First-principles data

ordered Sn<sub>0.25</sub>Ge<sub>0.75</sub>O<sub>2</sub> [C2/m] / DFT (PBE) / density: 6.173 g/cm³ / mean distance to the nearest neighbour: 1.924 Å / lattice constant a: 9.095 Å / lattice constant b: 5.996 Å / lattice constant c: 4.583 Å / β of the conventional cell: 90.76 °
Cd4S3Se [P3m1] / DFT (PBEsol) / density: 5.056 g/cm³ / mean distance to the nearest neighbour: 2.539 Å / lattice constant a: 4.171 Å / lattice constant c: 13.62 Å / mean distance from the Cd site to its 4 nearest neighbours: 2.555 Å
lithium molybdenum sulfide (LiMo<sub>3</sub>S<sub>6</sub>) [P-3m1] / PBE+D3(BJ) / density: 5.097 g/cm³ / mean distance to the nearest neighbour: 2.425 Å / lattice constant a: 3.202 Å / lattice constant c: 17.88 Å / mean distance from the S site to its first shell of neighbours: 2.433 Å
iridium cobalt silicide (IrCo<sub>2</sub>Si<sub>6</sub>) [P-3m1] / DFT (r2SCAN) / density: 6.596 g/cm³ / mean distance to the nearest neighbour: 2.294 Å / lattice constant a: 3.819 Å / lattice constant c: 9.539 Å / mean distance from the Ir site to its 8 nearest neighbours: 2.446 Å